formula  space group  functional  mean shortest distance from Cl to any other atom [Å]
FrAgSnCl5F  P1, No. 1  DFT-HSE06  2.448